hybrid DFT (HSE06) gives the (110) surface of RhNiCuGa in F-43m (4.1 Å film) (remark: doubtful) an electron work function of 4.79 eV.

HISS gives the (010) surface of ScZr5N6 in C2/m (14.5 Å film) an electron work function of 2.36 eV.

vdW-DF-cx gives a (10-10)-oriented intermetallic LaRuIn surface in P-62m, No. 189 (12.9 Å film) an electron work function of 2.22 eV.

DFT (LDA) gives Cd_Al in a sheet of MgAl2Se4 (magnesium aluminum selenide) (1 in 8) (remark: doubtful) an electron work function of 6.03 eV.

DFT (LDA) gives a (101)-oriented intermetallic MgY5Sc4 surface in P4/mmm, No. 123 (10.2 Å film) an electron work function of 3.32 eV.

DFT (LDA) gives a (100)-oriented intermetallic MoCr4 surface in I4/m, No. 87 (6.5 Å film) an electron work function of 4.69 eV.

hybrid DFT (HSE06) predicts that a (010)-oriented intermetallic Hf3Ti2In surface in Cmmm, No. 65 (19.8 Å film) has an electron work function of 3.90 eV.

r²SCAN+rVV10 gives the (101) surface of CoAuSn4 in P4/mmm (7.4 Å film) an electron work function of 4.41 eV.

hybrid DFT (HSE06) gives a (100)-oriented intermetallic Zr2PdZn2 surface in P4/mbm, No. 127 (10.0 Å film) an electron work function of 3.38 eV.

hybrid DFT (HSE06) gives a (0001)-oriented intermetallic EuHg3 surface in P63/mmc, No. 194 (5.0 Å film) (remark: not the ground state) an electron work function of 3.57 eV.

BEEF-vdW predicts that a (100)-oriented intermetallic Ta2VRu5 surface in Pbam, No. 55 (5.3 Å film) has an electron work function of 4.42 eV.

hybrid DFT (HSE06) gives a (110)-oriented intermetallic Ti3Ru surface in P4/mmm, No. 123 (4.3 Å film) an electron work function of 4.09 eV.

DFT (r2SCAN) predicts that a (001)-cut slab of intermetallic Hf2Zn3 (about 8 Å thick) has an electron work function of 4.39 eV.

HSE03 predicts that a (100)-oriented Nb2Hf2CN2 surface in Imm2, No. 44 (8.8 Å film) has an electron work function of 3.09 eV.

r²SCAN+SOC predicts that a (001)-oriented intermetallic TaAl surface in I41/amd, No. 141 (10.7 Å film) has an electron work function of 4.16 eV.

hybrid DFT (HSE06) gives a (010)-oriented intermetallic Zr2Ti3Ni2 surface in C2/m, No. 12 (9.7 Å film) an electron work function of 3.74 eV.

vdW-DF3-opt1 predicts that a (11-20)-oriented intermetallic Mo2Ru3Ni surface in P3m1, No. 156 (8.1 Å film) has an electron work function of 4.48 eV.

DFT (r2SCAN) gives a (110)-oriented intermetallic La3Zn2Al surface in P4/mmm, No. 123 (5.2 Å film) an electron work function of 2.77 eV.

rev-vdW-DF2 predicts that a (100)-oriented Sc2SbBi surface in Pbcm, No. 57 (8.3 Å film) (remark: doubtful) has an electron work function of 4.53 eV.

DFT (LDA) gives a (110) slab of Ru4PdSi5 (ruthenium palladium silicide) in P4/mmm, No. 123 (8.3 Å film) an electron work function of 5.15 eV.

v2-sregTM predicts that a (0001)-cut slab of intermetallic TaRu3 (about 9 Å thick, with Al for the outermost Ru) has an electron work function of 4.38 eV.

DFT (r2SCAN) gives a nanosheet of Ta7Se12 (tantalum selenide) in C2/m, No. 12 (2 layers) an electron work function of 5.51 eV.

DFT (LDA) predicts that a (001)-oriented intermetallic WPd4 surface in I4/m, No. 87 (7.6 Å film) has an electron work function of 5.28 eV.

BEEF-vdW gives a (110)-oriented intermetallic MnFe2PdNi2 surface in P4/mmm, No. 123 (3.7 Å film) an electron work function of 4.66 eV.